DFT results

[transition-state theory on ωB97M-V//r2SCAN+rVV10] amorphous SiO2 with 4.1 OH per nm², reaction [C4H11O2Si]* + Mo(CO)6 → [C4H11O2Si]Mo(CO)5* + CO at a full inhibitor layer of butyltrihydroxysilane (bound by Si(nBu)(OH)3 + H* → SiC4H11O2* + H2O; 2.8 per nm²), less one molecule per cell,, 1.45 nm² cell, gas at 10 Pa (remark: not checked against measurements; one patch of a glass that a learned potential made; the slab has a lower form; with estimated vibrations): Arrhenius activation energy of the reaction from the adsorbed state (250 °C) = 1.33 eV, log10 of the rate constant of the reaction from the adsorbed state in s⁻¹ (250 °C) = -0.2, log10 of the reverse rate constant in s⁻¹ (250 °C) = 7.6, log10 of the reaction probability per collision (250 °C) = -9.4